DFT results

At the DFT-PBEsol level, Mg2Zn3SSe4 (space group R3m) shows a mean electron mass of 0.13 m_e.
At the PET-OMat-S (machine-learned potential) level, FeNiSi (space group P63/mmc) shows a volume of 11.1 Å³/atom.
At the MACE-MPA-0 (machine-learned potential) level, YCuCoGe<sub>2</sub> (space group I-4m2) shows an elastic constant C44 of 56.81 GPa, a Poisson's ratio (Hill average) of 0.305, a longitudinal speed of sound in a polycrystal of 4.919 km/s, a transverse speed of sound in a polycrystal of 2.606 km/s and an elastic Debye temperature of 340.5 K.
According to DFT-r2SCAN, ordered CuGeS<sub>0.5</sub>Se<sub>1.5</sub> (space group I4/mmm) (at 4 GPa) has a volume of 17.6 Å³/atom.
According to rMS-RPBEl, Pt<sub>2</sub>Al<sub>3</sub> (space group P-3m1) has a theoretical band gap of 0.00 eV.
According to PBEsol+DMFT, NiV<sub>2</sub>Si<sub>2</sub> (space group P4/mbm) has a largest lasting moment of a d shell in the paramagnet of 0.349 μB, a largest instantaneous moment of a d shell of 1.916 μB and a mass enhancement of the quasiparticles of 1.372.
At the DFT-r2SCAN level, Y<sub>3</sub>Lu<sub>3</sub>Ta<sub>2</sub>O<sub>14</sub> (space group C2) (+1.2% shear deformation between [010] and [001]) shows a mean distance to the nearest neighbour of 2.084 Å, a shortest distance from O to its first shell of neighbours of 1.923 Å and a longest distance from O to its first shell of neighbours of 2.384 Å.
According to DFT-PBEsol, Ga7P3As3Sb (space group Imm2) has a volume of 22.3 Å³/atom.